r²SCAN gives monoclinic La-Pd-Ag compound La<sub>3</sub>Pd<sub>3</sub>Ag in No. 12 a 5d orbital population per La atom (occupied states) of 2.1, a DOS-weighted average of E − E<sub>F</sub> over occupied La 5d states of -2.12 eV, a 4f orbital population per La atom (occupied states) of 0.2, a DOS-weighted average of E − E<sub>F</sub> over occupied La 4f states of -2.24 eV, a 4d orbital population per Pd atom (occupied states) of 9.3 and a DOS-weighted average of E − E<sub>F</sub> over occupied Pd 4d states of -3.27 eV. r²SCAN predicts that orthorhombic Ca-Cu-Zn compound CaCuZn in No. 51 has a 3d orbital population per Cu atom (occupied states) of 9.9, a DOS-weighted average of E − E<sub>F</sub> over occupied Cu 3d states of -3.01 eV, a 3d orbital population per Zn atom (occupied states) of 10 and a DOS-weighted average of E − E<sub>F</sub> over occupied Zn 3d states of -7.46 eV. r²SCAN predicts that monoclinic La-Pt-Al compound La<sub>2</sub>Pt<sub>2</sub>Al in No. 15 has a 5d orbital population per La atom (occupied states) of 2.1, a DOS-weighted average of E − E<sub>F</sub> over occupied La 5d states of -2.59 eV, a 4f orbital population per La atom (occupied states) of 0.2, a DOS-weighted average of E − E<sub>F</sub> over occupied La 4f states of -2.29 eV, a 5d orbital population per Pt atom (occupied states) of 8.9 and a DOS-weighted average of E − E<sub>F</sub> over occupied Pt 5d states of -3.74 eV. r²SCAN gives cubic LiEu<sub>4</sub>B<sub>3</sub>N<sub>6</sub> in No. 229 a 2p orbital population per N atom (occupied states) of 4.1 and a DOS-weighted average of E − E<sub>F</sub> over occupied N 2p states of -5.06 eV.